Computed values

1. gas-phase AlCl2⁺ production via e⁻ + Al(CF3)Cl2 → AlCl2⁺ + CF3 + 2e⁻: CCSD(T)//ωB97X-D3(BJ) (remark: not checked against measurements) 0 K thermochemical threshold energy 11.13 eV
2. SiI2N(CH3)2* → SiIN(CH3)2* + I* on the Si-terminated tetragonal WSi2(112) surface: r²SCAN+rVV10//rev-vdW-DF2 (remark: the same calculation in rev-vdW-DF2 missed its lab check) E_a from the adsorbed reactant 0.06 eV
3. gaseous SeMe(vinyl): PBE0-D3(BJ) dipole moment 1.03 D, E(HOMO) -6.05 eV, calculated frontier orbital energy gap 5.77 eV, zero-point vibrational energy 209.9 kJ/mol, S°(298 K) 318 J/(mol K), harmonic frequency of the mode with the highest IR intensity 1656 cm-1
4. bond scission of adsorbed RuH(PF2)2(PF3)2 that gives Ru(PF2)2(PF3)2* and H* on ruthenium (0001): harmonic transition-state theory on RPBE//rev-vdW-DF2 (remark: a bond is so stretched that an adsorbate may be little more than its pieces) base-10 logarithm of the forward reaction rate constant in s⁻¹ at 200 °C 12.6, base-10 logarithm of the forward reaction rate constant in s⁻¹ at 300 °C 12.7, base-10 logarithm of the forward reaction rate constant in s⁻¹ at 400 °C 12.7
5. AlN(10-10), with one NH2 on each top Al and one H on each top N, reaction N-H* + AlMe3 → N-AlMe2* + CH4 (first ligand exchange), 0.93 nm² cell: r²SCAN+rVV10 zero-point energy correction to the adsorption energy before reaction 0.06 eV
6. monoclinic HfO2 (P21/c), Ru on Hf's site, net spin 2 μB at charge 0 and 1 μB at charge -1: HSE06 (remark: the host also self-traps holes; such barriers missed their lab check, and real ones can be far lower) activation barrier for capture of a hole at charge -1, Marcus model 1.08 eV
7. hexagonal GaN, Li_Ga–H_i pair, charge -1, C3v symmetry, local vibrational mode: the highest of 6, mainly a stretch of N-H: RPBE at r²SCAN's lattice harmonic wavenumber ν̃ 3527 cm-1
8. the gas-phase protolysis SiH3N(CH3)2 + N2H4 → SiH2(N(CH3)2)(NHNH2) + H2: PW6B95-D3(BJ)//ωB97X-D3(BJ) enthalpy of reaction at 298 K -58.4 kJ/mol